Computed values

r²SCAN run on amorphous InGaZnO4 (cooled at 270 K/ps), O atom (bonded to 1 In and 3 Zn; 3.61 Å from the defect) at an O vacancy holding two H (charge +2; as one H on metal and a hydroxyl; the missing O was bonded to 2 In and 2 Zn; nearest metals Zn at 1.7 Å, Zn at 1.9 Å, In at 2.9 Å, In at 3.4 Å and Ga at 3.5 Å) (remark: such values missed their lab check; a learned potential made the glass; includes a lasting rearrangement of the glass) finished: quadrupole coupling C_Q of ¹⁷O = -1.53 MHz, field-gradient asymmetry η = 0.89